Relaxed structures from a DFT study of MeOH adsorbed on fluorinated anatase TiO2(001), with 4.7 terminal F per nm²

They can include metastable forms and reference structures, such as a clean host or a free molecule. Learned potentials proposed many of the starting structures, and made any amorphous part.

A slab (CF12H4O67Ti36), relaxed in r2SCAN+rVV10 with the first 57 atoms held:
120
Lattice="11.3252 0 0 0 11.3252 0 0 0 27" pbc="T T F"
F 3.768 4.335 5.008
F 7.544 4.325 5
F 11.319 4.337 5.009
F 3.769 6.906 5.009
F 7.546 6.896 5.016
F 11.319 6.907 5.008
O 3.77 1.609 5.82
O 7.545 1.607 5.821
O 11.318 1.609 5.819
O 3.769 9.633 5.819
O 7.543 9.63 5.817
O 11.322 9.633 5.818
Ti 3.769 3.296 6.407
Ti 7.545 3.295 6.405
Ti 11.319 3.296 6.407
Ti 3.769 7.946 6.407
Ti 7.545 7.944 6.408
Ti 11.32 7.946 6.406
Ti 3.769 11.283 6.59
Ti 7.544 11.28 6.59
Ti 11.319 11.283 6.589
O 1.882 3.5 6.858
O 5.658 3.503 6.857
O 9.432 3.503 6.857
O 1.882 7.74 6.858
O 5.657 7.74 6.858
O 9.433 7.743 6.859
O 1.882 11.284 6.949
O 5.657 11.283 6.949
O 9.432 11.28 6.949
O 3.77 3.715 8.383
O 7.545 3.715 8.383
O 11.32 3.714 8.383
O 3.77 7.529 8.384
O 7.545 7.529 8.384
O 11.32 7.528 8.384
O 3.769 11.283 8.504
O 7.545 11.282 8.504
O 11.319 11.285 8.504
Ti 1.884 3.74 8.813
Ti 5.659 3.74 8.813
Ti 9.433 3.74 8.813
Ti 1.882 7.504 8.814
Ti 5.657 7.505 8.814
Ti 9.433 7.505 8.814
Ti 1.882 11.285 8.899
Ti 5.657 11.286 8.899
Ti 9.432 11.286 8.899
O 1.883 5.622 9.229
O 5.657 5.622 9.229
O 9.433 5.622 9.229
O 1.882 1.847 9.27
O 5.657 1.847 9.27
O 9.431 1.847 9.27
O 1.881 9.396 9.271
O 5.657 9.396 9.271
O 9.433 9.396 9.272
O 1.881 3.74 10.806
O 5.611 3.738 10.798
O 9.483 3.739 10.797
O 1.882 7.502 10.847
O 5.671 7.498 10.846
O 9.421 7.497 10.847
O 1.881 11.288 10.855
O 5.644 11.293 10.858
O 9.448 11.293 10.859
Ti 1.882 1.867 11.195
Ti 5.656 1.864 11.196
Ti 9.436 1.864 11.197
Ti 1.882 5.631 11.255
Ti 5.643 5.622 11.254
Ti 9.447 5.621 11.255
Ti 1.881 9.378 11.285
Ti 5.682 9.371 11.29
Ti 9.411 9.371 11.292
O 3.767 1.849 11.594
O 7.546 1.903 11.59
O 11.324 1.851 11.597
O 7.545 5.482 11.636
O 0.006 5.584 11.688
O 3.758 5.579 11.681
O 3.769 9.414 11.713
O 11.32 9.412 11.717
O 7.546 9.477 11.671
O 1.884 1.879 13.157
O 5.657 1.901 13.155
O 9.433 1.91 13.157
O 1.886 5.463 13.234
O 5.637 5.497 13.212
O 9.45 5.477 13.22
O 1.883 9.607 13.248
O 5.658 9.547 13.252
O 9.433 9.557 13.26
Ti 3.771 1.861 13.495
Ti 7.546 1.926 13.489
Ti 11.32 1.868 13.499
F 7.592 7.432 13.462
Ti 7.548 5.446 13.593
Ti 0.002 5.219 13.674
Ti 3.765 5.216 13.668
Ti 7.545 9.701 13.735
Ti 3.775 9.824 13.676
Ti 11.315 9.83 13.683
O 7.545 0.149 14.078
O 7.535 3.681 14.124
O 3.788 0.198 14.244
O 11.306 0.205 14.247
O 0.005 3.537 14.261
O 3.774 3.535 14.253
F 3.81 6.207 15.121
F 11.307 6.236 15.1
F 0.007 8.828 15.117
F 3.768 8.806 15.103
F 7.487 9.029 15.412
O 7.396 6.141 15.53
H 7.388 7.12 15.548
H 6.786 4.496 16.566
C 6.757 5.574 16.693
H 5.727 5.923 16.747
H 7.318 5.865 17.579
